First-principles data

Within r²SCAN+rVV10, a gain peak (mostly the O-H stretch of hydrogen-bonded OH bonded to two Zn) in the infrared difference spectrum (after less before, reacting groups only, field normal to the surface, 20 cm-1 line width) of the step O-H* + WF6 → O-WF5* + HF on amorphous InGaZnO4 with a surface OH density of 6.9 nm⁻² (cell area 1.2 nm²) (remark: not checked against measurements; one small patch, and a learned potential made the glass; the product may have lower forms) is found to have an IR band strength gained per cell, quoted for a single line with the same peak height of 59 km/mol. Within r²SCAN+rVV10, a gain peak (mostly the up-and-down vibration of H bonded to three Ru) in the infrared difference spectrum (after less before, reacting groups only, field normal to the surface, 20 cm-1 line width) of the step MeOH → OMe* + H* (MeOH dissociates at a bond to H) on Ru(0001)-(2×2)-O (hcp hollow, 1/4 ML) (cell area 1.0 nm²) (remark: not checked against measurements; the product may have lower forms) is found to have an IR band strength gained per cell, quoted for a single line with the same peak height of 1.4 km/mol. A gain peak (mostly the O-H stretch of weakly hydrogen-bonded OH bonded to Si; the lower in wavenumber of 2 such) in the infrared difference spectrum (after less before, reacting groups only, field normal to the surface, 20 cm-1 line width) of the step O-MoOCl3* + NH3 → O-MoOCl2(NH2)* + HCl (earlier: MoOCl4 binds at O-H and loses Cl as HCl) on hydroxylated α-cristobalite SiO2(101) (single silanols, 4.9 OH/nm²) (cell area 1.6 nm²) was studied in r²SCAN+rVV10 (remark: not checked against measurements; the product may have lower forms), where its IR band strength gained per cell, quoted for a single line with the same peak height equals 73 km/mol. Within r²SCAN+rVV10, a gain peak (mostly the antisymmetric C-H stretch of CH3 bonded to Si) in the infrared difference spectrum (after less before, reacting groups only, field normal to the surface, 20 cm-1 line width) of the step SiH3CH3(g) → SiH2CH3* + H* (at an adatom and the nearest rest atom (bare Si and bare Si)) on clean Si(111)-2 × 2 bearing adatoms (cell area 1.5 nm²) (remark: not checked against measurements; the product may have lower forms) is found to have an IR band strength gained per cell, quoted for a single line with the same peak height of 1.4 km/mol.